Simulation summary

DFT (PBE) predicts that MnCoSn<sub>2</sub>O<sub>6</sub> (manganese cobalt tin oxide) in R3 (+1.5% (0001) biaxial strain) (remark: not the ground state) has a length of lattice vector a of 5.470 angstrom, a c lattice constant of 14.02 angstrom, a ρ of 6.133 g/cm³, a nearest-neighbor distance averaged over all atoms of 2.094 angstrom, a shortest O–X distance (X in the first shell) of 2.091 angstrom and a largest O–ligand distance in the first coordination shell of 2.367 angstrom. DFT (PBEsol) gives LiSr<sub>3</sub>IrO<sub>6</sub> (lithium strontium iridium oxide) in R-3c (+1% (0001) biaxial strain) a DOS within ~0.4 eV of E<sub>F</sub> of 0.401 states/eV per atom, a DOS spin polarization near E<sub>F</sub> of -48.06 %, a largest on-site spin moment of 1.072 μB, a strain-induced change in total energy of 1.708 meV per atom and an average in-plane normal stress (+ tensile, − compressive) of 2.276 GPa. MACE-MPA-0 (machine-learned potential) predicts that the Ni-V compound NiV<sub>2</sub> in Fm-3m has a V/N of 14.6 Å³/atom. DFT (PBEsol) predicts that SnGe2SiO8 in Cmmm (-0.5% uniaxial strain along [100]) (remark: without LO-TO splitting) has an ω<sub>max</sub>(Γ) of 835 cm-1. rigid-ion Morse (force field) gives BaSrZr<sub>2</sub>O<sub>6</sub> (barium strontium zirconium oxide) in Pmm2 (remark: doubtful) an elastic stiffness constant C<sub>44</sub> of 75.58 GPa, a Poisson's ratio (Voigt–Reuss–Hill average) of 0.263, a longitudinal wave velocity of the polycrystalline aggregate of 7.429 km/s, an isotropic aggregate V<sub>S</sub> of 4.212 km/s and a Debye temperature (elastic) of 570.7 K. MACE-MPA-0 (machine-learned potential) gives CrMn5GaGe in Amm2 (remark: doubtful: it relaxed to a cell whose proportions differ from the given one's by over 8%) a V/N of 12.3 Å³/atom. PBE+D3(BJ) predicts that In2GaPAs2 in P-4m2 (+2% biaxial strain in the (001) plane) (remark: doubtful: so small a gap may close between the k-points) has a computed VBM–CBM gap of 0.08 eV. DFT (PBE) predicts that D022 TaAl<sub>3</sub> has a DOS within ~0.2 eV of E<sub>F</sub> of 0.155 states/eV per atom and a mean Fermi velocity ⟨v<sub>F</sub>⟩ of 3.435 10⁵ m/s. PBE+D3(BJ) predicts that HgPbF<sub>6</sub> (mercury lead fluoride) in P4/mmm (fixed HgGeF<sub>6</sub> cell) has a DOS within ~0.2 eV of E<sub>F</sub> of 0.112 states/eV per atom. r2SCAN meta-GGA gives Nb4VS8 in P63/mmc a net spin moment of 0.13 μ_B/atom. MACE-MPA-0 (machine-learned potential) gives MgSnO<sub>3</sub> (magnesium tin oxide) in C2/m an E<sub>form</sub> of -2.19 eV atom⁻¹. r2SCAN meta-GGA predicts that KCaCO<sub>3</sub>F in P-6m2 (-2% (0001) biaxial strain) has an ε<sub>zz</sub> (z normal to the (0001) plane) of 0.979 %. DFT (PBEsol) gives SrCaTi<sub>2</sub>O<sub>6</sub> (strontium calcium titanium oxide) in Cmcm (-1.5% (010) biaxial strain) a strain-induced change in total energy of 5.089 meV per atom and an average in-plane normal stress (+ tensile, − compressive) of -4.386 GPa. MS2 predicts that AlPO<sub>4</sub> in P2<sub>1</sub> (remark: doubtful: it includes the strain energy of another functional's geometry) has a ΔE relative to I-4 of 5.49 meV per atom. rev-vdW-DF2 predicts that FeSe (iron selenide) in F-43m (remark: not the ground state) has a DOS within ~0.2 eV of E<sub>F</sub> of 0.871 states/eV per atom, a mean Fermi velocity ⟨v<sub>F</sub>⟩ of 4.057 10⁵ m/s, a DOS spin polarization near E<sub>F</sub> of 20.37 %, a largest on-site spin moment of 0.623 μB and a ΔE relative to P63/mmc of 157.0 meV per atom. DFT-LDA predicts that cuprite Cu<sub>2</sub>O has an effective mass of electrons of 0.95 m₀. Measurements on it find an electron mass of 0.99 m_e (cuprite, polaron mass, before polaron correction). PET-OMAD-S (machine-learned potential) gives NaLaTi<sub>2</sub>O<sub>6</sub> (sodium lanthanum titanium oxide) in P4/mmm (12 GPa) a G<sub>H</sub> of 114.5 GPa, an isotropic Young's modulus in the Voigt–Reuss–Hill (VRH) scheme of 295.8 GPa, an elastic stiffness constant C<sub>11</sub> of 431.4 GPa, an elastic stiffness constant C<sub>12</sub> of 116.0 GPa, an elastic stiffness constant C<sub>13</sub> of 145.0 GPa and an elastic stiffness constant C<sub>33</sub> of 462.7 GPa. revTPSS predicts that HfSnO<sub>4</sub> (hafnium tin oxide) in Pmn2<sub>1</sub> (20 GPa) has a V/N of 11.3 Å³/atom. DFT (PBE) predicts that Sn<sub>2</sub>Pt<sub>2</sub>S<sub>7</sub>Se in Cm (uniaxial strain ε = -1% along [010]) has an effective mass of electrons of 0.45 m₀. DFT (PBEsol) gives InScN<sub>2</sub> (indium scandium nitride) in Cm a V/N of 14.7 Å³/atom. DFT (PBE) gives CdMgS2 in R3m (remark: without LO-TO splitting) an ω<sub>max</sub>(Γ) of 325 cm-1. DFT (PBEsol) predicts that the La-Cu compound LaCu<sub>2</sub> in P6/mmm (1 GPa) has a DOS within ~0.2 eV of E<sub>F</sub> of 0.580 states/eV per atom and a mean Fermi velocity ⟨v<sub>F</sub>⟩ of 5.470 10⁵ m/s. r2SCAN meta-GGA predicts that Fe<sub>5</sub>Co<sub>2</sub>MnPtNi in Pm has a net spin moment of 2.23 μ_B/atom. DFT (PBE) predicts that ScTiAl2O6 in R3 (remark: doubtful: it includes the strain energy of another functional's geometry) has an E<sub>form</sub> of -3.14 eV atom⁻¹.